With LAK on r²SCAN geometries, we obtain for an In atom (bonded to 6 O; 3.21 Å from the defect) at an O vacancy holding one H (charge -1; as H on metal; the missing O was bonded to 1 In and 2 Ga; nearest metals Ga at 1.7 Å, Ga at 1.9 Å, In at 1.9 Å, In at 3.2 Å and In at 3.3 Å) in amorphous In-Ga oxide (In:Ga = 2:1) (remark: such values missed their lab check, which had only other elements; a learned potential made the glass; it may ionize in a larger cell; metals trap two of the electrons, and in HSE06 such forms are almost never as stable as charge +1) a quadrupole coupling C_Q of ¹¹⁵In of -194 MHz. With LAK on r²SCAN geometries, we obtain for an In atom (bonded to 6 O; 3.80 Å from the defect) at an O vacancy (charge +2; the missing O was bonded to 3 In; nearest metals In at 2.1 Å, In at 2.5 Å, In at 2.8 Å, Zn at 3.0 Å and Zn at 3.3 Å) in amorphous ternary oxide containing indium and zinc in a mole ratio of 2 to 1 (remark: such values missed their lab check, which had only other elements; a learned potential made the glass; includes a lasting rearrangement of the glass; the sign means little, as η is near 1) a quadrupole coupling C_Q of ¹¹⁵In of -173 MHz. With HSE06 on r²SCAN geometries, we obtain for an In atom (bonded to 5 O at 2.05 to 2.22 Å) in amorphous In-Ga-Zn oxide (In:Ga:Zn = 10:1:1) (defect-free, quenched sample 5) (remark: such values missed their lab check, which had only other elements; a learned potential made the glass) a quadrupole coupling C_Q of ¹¹⁵In of 145 MHz. Calculations on an In atom (neighbours O at 2.00, 2.03, 2.04 and 2.16 Å; nearest metal Ga at 3.07 Å; 2.23 Å from the defect) at an O vacancy (charge +2; the missing O was bonded to 4 In; nearest metals In at 2.2 Å, In at 2.5 Å, In at 2.6 Å, In at 2.7 Å and In at 3.1 Å) in amorphous In-Ga-Zn-O (In:Ga:Zn = 3:1:1) with LAK on r²SCAN geometries (remark: such values missed their lab check, which had only other elements; a learned potential made the glass) yield a quadrupole coupling C_Q of ¹¹⁵In of 420 MHz and a field-gradient asymmetry η of 0.81.